Simulation summary

As measured, CdGa2Se4 (I-4) has a smallest direct gap of 2.43 eV (direct, optical absorption).
Q: What does evGW0@r2SCAN give for tetragonal cadmium gallium selenide (P-42m)?
A: The computed minimum direct band gap is 2.302 eV.

Task: estimate the DFT-HSE06 result for CaAl2Si2-type BaMg2As2 (P-3m1).
Answer: computed minimum direct band gap 2.174 eV

Q: What does DFT-PBEsol give for hexagonal ZrVN2 (P-6)?
A: The lowest zone-center optical phonon frequency (negative if imaginary) is 182.4 cm⁻¹, the ab-plane electron-phonon resistivity at 300 K is 79.17 micro-ohm cm, the c-axis electron-phonon resistivity at 300 K is 94.78 micro-ohm cm, the electron-phonon coupling parameter is 0.448 and the electron mean free path (EMFP) at 300 K is 3.052 nm.

Experiment gives GeO2 (P42/mnm) a density of 6.2777 g/cm³ (rutile, 298 K, X-ray density) and a = 4.39, c = 2.86 Å (rutile).
Task: estimate the DFT-r2SCAN result for rutile germanium dioxide.
Answer: mass per unit volume 6.223 g/cc, mean nearest-neighbour (NN) spacing 1.877 Å, a 4.411 Å, lattice parameter c 2.870 Å and average distance from the Ge site to its 6 nearest neighbors 1.888 Å